Computed values

Crystal, Space group, Method, Volume [Å³ per atom]
ScNbO4, P-4m2, LAK, 11.0
Fe7Co4Ni3, P4mm, MACE-MPA-0 (machine-learned potential), 11.7